Simulation summary

NbNi5Pd3 (space group Imm2, no. 44) (keeping the NbPd3Au5 lattice) was studied in r2SCAN (remark: doubtful: the average over energy may be far from the value at the Fermi level itself, and can even change the other way), where its density of electronic states g(E) within roughly 0.2 eV on either side of the Fermi level equals 0.926 states/eV per atom.
Within BLYP, SrAu2GaAl (space group I-4m2, no. 119) is found to have a density of electronic states g(E) within roughly 0.2 eV on either side of the Fermi level of 0.491 states/eV per atom.
Within r2SCAN+SOC, Zn2GaMg (space group Pmma) (-1% uniaxial strain along [001]) is found to have a density of electronic states g(E) within roughly 0.2 eV on either side of the Fermi level of 0.291 states/eV per atom.
Within rev-vdW-DF2, ReCl6 (space group P-31m, no. 162) is found to have a density of electronic states g(E) within roughly 0.2 eV on either side of the Fermi level of 0.654 states/eV per atom, a spin polarisation in the vicinity of the Fermi level of 57.96 % and a maximum site-projected spin moment of 0.759 Bohr magnetons.
Within WC, Co2ZrSi2 (space group I4/mmm, no. 139) is found to have a density of electronic states g(E) within roughly 0.2 eV on either side of the Fermi level of 0.528 states/eV per atom.
Ti2SbBi (space group R-3m, no. 166) was studied in HSE06, where its density of electronic states g(E) within roughly 0.2 eV on either side of the Fermi level equals 0.615 states/eV per atom and its average Fermi velocity equals 3.275 10⁵ m/s.
Within r2SCAN, RuMo4Ni (space group P3m1, no. 156) is found to have a density of electronic states g(E) within roughly 0.2 eV on either side of the Fermi level of 0.894 states/eV per atom.
Experimentally, UAs (rock-salt, Fm-3m) has an ordered moment of 1.93 μB (for U, neutron scattering). UAs (space group Pm-3m, no. 221) was studied in WC, where its density of electronic states g(E) within roughly 0.2 eV on either side of the Fermi level equals 2.314 states/eV per atom, its average Fermi velocity equals 1.408 10⁵ m/s, its spin polarisation in the vicinity of the Fermi level equals 80.15 % and its maximum site-projected spin moment equals 2.047 Bohr magnetons.
HfTaW2Si4 (space group Pmmm, no. 47) was studied in LDA, where its density of electronic states g(E) within roughly 0.2 eV on either side of the Fermi level equals 0.548 states/eV per atom.
Within r2SCAN, ScTiCu2 (space group P4/mmm) is found to have a density of electronic states g(E) within roughly 0.2 eV on either side of the Fermi level of 0.874 states/eV per atom, an average Fermi velocity of 2.983 10⁵ m/s, a spin polarisation in the vicinity of the Fermi level of 25.70 % and a maximum site-projected spin moment of 0.538 Bohr magnetons.
LaRuAl (space group C2/m, no. 12) was studied in AM05, where its density of electronic states g(E) within roughly 0.2 eV on either side of the Fermi level equals 0.625 states/eV per atom.
Within LDA, PtCoAl (space group C2/m, no. 12) is found to have a density of electronic states g(E) within roughly 0.2 eV on either side of the Fermi level of 0.995 states/eV per atom, a spin polarisation in the vicinity of the Fermi level of -59.37 % and a maximum site-projected spin moment of 1.231 Bohr magnetons.
Within HSE06, Y4ZrN5 (space group I4/m, no. 87) is found to have a density of electronic states g(E) within roughly 0.2 eV on either side of the Fermi level of 0.126 states/eV per atom.
ZrMoSi2C4 (space group P3m1, no. 156) was studied in LDA, where its density of electronic states g(E) within roughly 0.2 eV on either side of the Fermi level equals 0.313 states/eV per atom.
Ti3Cu2In3 (space group P-62m) (+1.6% biaxial strain in the (0001) plane, other dimensions held) was studied in rVV10, where its density of electronic states g(E) within roughly 0.2 eV on either side of the Fermi level equals 0.902 states/eV per atom, its spin polarisation in the vicinity of the Fermi level equals -16.17 %, its maximum site-projected spin moment equals 0.117 Bohr magnetons, its E_strain equals 6.367 meV per atom and its mean biaxial stress (tension positive) equals 3.419 GPa.
Within LDA, CaHgGa6 (space group P4/mmm, no. 123) (pressure: 5 GPa) is found to have a density of electronic states g(E) within roughly 0.2 eV on either side of the Fermi level of 0.255 states/eV per atom.
Within TASK, ZnSnS (space group P3m1, no. 156) (keeping the HgSnS lattice) is found to have a density of electronic states g(E) within roughly 0.2 eV on either side of the Fermi level of 0.320 states/eV per atom and an average Fermi velocity of 5.732 10⁵ m/s.
Within r2SCAN, Rh5Al3 (space group Cmmm, no. 65) ((010)-plane biaxial strain: -1%) is found to have a density of electronic states g(E) within roughly 0.2 eV on either side of the Fermi level of 0.528 states/eV per atom, an E_strain of 3.398 meV per atom and a mean biaxial stress (tension positive) of -4.103 GPa.
Within LDA, BaCuGa3 (space group I4mm, no. 107) ((001)-plane biaxial strain: +2.4%) is found to have a density of electronic states g(E) within roughly 0.2 eV on either side of the Fermi level of 0.451 states/eV per atom.
RhZn7 (space group Fm-3m) (on the lattice of RhPd7) was studied in LDA (remark: doubtful), where its density of electronic states g(E) within roughly 0.2 eV on either side of the Fermi level equals 0.322 states/eV per atom.
Within SCAN, CaCrF6 (space group Fm-3m, no. 225) is found to have a density of electronic states g(E) within roughly 0.2 eV on either side of the Fermi level of 0.923 states/eV per atom, a spin polarisation in the vicinity of the Fermi level of 100 % and a maximum site-projected spin moment of 1.997 Bohr magnetons.
Within optB88-vdW, PbSn2ZnTe4 (space group P4mm, no. 99) (pressure: 8 GPa) is found to have a density of electronic states g(E) within roughly 0.2 eV on either side of the Fermi level of 0.207 states/eV per atom.
Sb2CuTe4 (space group P3m1, no. 156) was studied in HSE06, where its density of electronic states g(E) within roughly 0.2 eV on either side of the Fermi level equals 0.347 states/eV per atom.
Cu2O (space group P4_2/mnm, no. 136) was studied in MN15-L, where its density of electronic states g(E) within roughly 0.2 eV on either side of the Fermi level equals 0.133 states/eV per atom.
Within WC, Mn5Co (space group Amm2, no. 38) is found to have a density of electronic states g(E) within roughly 0.2 eV on either side of the Fermi level of 1.247 states/eV per atom.
Within PBEsol, HfCdMg2 (space group P4/mmm, no. 123) is found to have a density of electronic states g(E) within roughly 0.2 eV on either side of the Fermi level of 0.672 states/eV per atom and an average Fermi velocity of 4.482 10⁵ m/s.
Within PBEsol, Sn3Si5 (space group Pmm2, no. 25) (keeping the Ge3Si5 lattice) is found to have a density of electronic states g(E) within roughly 0.2 eV on either side of the Fermi level of 0.101 states/eV per atom.
Hg4AgCuAl2 (space group R-3m, no. 166) was studied in PBEsol, where its density of electronic states g(E) within roughly 0.2 eV on either side of the Fermi level equals 0.301 states/eV per atom.
Within r2SCAN+rVV10, Ag8Pb (space group I4/mmm, no. 139) (remark: doubtful: the k-mesh, or the interpolation on it, may be too coarse) is found to have a density of electronic states g(E) within roughly 0.2 eV on either side of the Fermi level of 0.215 states/eV per atom.
Zr4Te5S (space group C2/m, no. 12) (+3% biaxial strain parallel to (010), zero out-of-plane strain) was studied in LDA (remark: doubtful), where its density of electronic states g(E) within roughly 0.2 eV on either side of the Fermi level equals 0.371 states/eV per atom.
Within PBEsol, Cu2PbSe2Te (space group Imm2, no. 44) (keeping the Cu2GeSe2Te lattice) is found to have a density of electronic states g(E) within roughly 0.2 eV on either side of the Fermi level of 0.478 states/eV per atom.
Within PBEsol, PdCuAsO (space group P4/nmm, no. 129) (+1.5% biaxial strain parallel to (001), zero out-of-plane strain) is found to have a density of electronic states g(E) within roughly 0.2 eV on either side of the Fermi level of 0.536 states/eV per atom, an E_strain of 5.161 meV per atom and a mean biaxial stress (tension positive) of 3.966 GPa.